First-principles data

Ba2Ga3Sn [Fmmm, no. 69] / DFT-r2SCAN / ωp: 1.56 eV / root-mean-square Fermi velocity: 3.16 ×10⁵ m/s / product of electrical resistivity ρ and carrier mean free path λ: 69.2 ×10⁻¹⁶ Ω m² / minimum plasma frequency: 1.22 eV / maximum plasma frequency: 1.74 eV / product of resistivity and electron mean free path along the most favourable axis: 56.8 ×10⁻¹⁶ Ω m²
ScPd4Au5 [P-1, no. 2] / DFT-r2SCAN / ωp: 4.76 eV / root-mean-square Fermi velocity: 6.95 ×10⁵ m/s / product of electrical resistivity ρ and carrier mean free path λ: 15.8 ×10⁻¹⁶ Ω m² / minimum plasma frequency: 4.09 eV / maximum plasma frequency: 5.55 eV / product of resistivity and electron mean free path along the most favourable axis: 12.2 ×10⁻¹⁶ Ω m²
ZnSn2F6 [C2/m, no. 12] / r2SCAN+rVV10 / principal EFG component Vzz at the Zn site: 4.80 ×10²¹ V/m² / EFG asymmetry parameter η at the Zn site: 0.22 / abs(CQ) for Zn: 14.1 MHz / highest-frequency Zn NQR line: 4.20 MHz / principal EFG component Vzz at the Sn site: -15.3 ×10²¹ V/m² / EFG asymmetry parameter η at the Sn site: 0.36
GeSb2Te4 [R3m, no. 160] / r2SCAN+rVV10 / me* (∥ ab): 0.16 m₀ / c-axis electron effective mass: 1.1 m₀
Mg6GaGe2 [Immm, no. 71] / DFT-r2SCAN / Ga 4s orbital occupancy per atom: 1.6 / band center ε_4s − EF of occupied Ga states: -6.33 eV / Ga 4p orbital occupancy per atom: 4.0 / band center ε_4p − EF of occupied Ga states: -1.66 eV / Ge 4s orbital occupancy per atom: 1.7 / band center ε_4s − EF of occupied Ge states: -8.46 eV
Rh3IrPt2 [P4/mmm, no. 123] / DFT-r2SCAN / D(EF): 1.15 per eV per atom
MnInZrF7 [Cmcm, no. 63] / r2SCAN+U / modulus of rigidity: 23.8 GPa / elastic modulus: 63.9 GPa / Poisson's ratio σ: 0.34 / D_calc: 4.32 g/cm³ / bulk modulus of elasticity: 67.0 GPa / universal anisotropy: 2.6
LaIr2GaSi [I4mm, no. 107] / DFT-r2SCAN / stiffness coefficient c11: 272 GPa / stiffness coefficient c12: 108 GPa / stiffness coefficient c13: 86.9 GPa / stiffness coefficient c33: 195 GPa / stiffness coefficient c44: 90.6 GPa / stiffness coefficient c66: 112 GPa